formula, space group, method, CBM effective mass [m_e]
RbHg5Br11, "C2/m, No. 12", r2SCAN+rVV10, 0.37
RbNa(SH)2, "I4/m, No. 87", r2SCAN meta-GGA, 0.38
Rb2ZnPH, "P2_1/m, No. 11", r2SCAN+rVV10, 0.54
Cs2Al2Si3O10, "Fdd2, No. 43", r2SCAN meta-GGA, 0.46